First-principles data

CoAgCu(11$\bar{2}$0) surface in No. 156, 5.3 Å thin film
functional: r²SCAN
remark: not the ground state
net spin moment: 0.6 μB per atom

Ge$_{6}$SiC in No. 156
functional: GGA-PBEsol
mean atomic volume: 20 Å^3/atom